DFT results

r2SCAN + SOC predicts that tetragonal CuAuAl2Te4 [I-4, tetragonal] has a r2SCAN gap with SOC of 1.16 eV.
r²SCAN gives tetragonal Ca2Ag3Al4Sn [P-4m2, tetragonal] a reflectance dip wavelength of 720 nm and a reflectivity at the dip wavelength of 44 %.
r²SCAN predicts that tetragonal MnCo2Al3 [P4/mmm, tetragonal] has a D(E_F) of 0.30 per eV per atom.
r²SCAN predicts that orthorhombic Mg5Pd2 [Ibam, orthorhombic] has a calculated bandgap of 0.00 eV.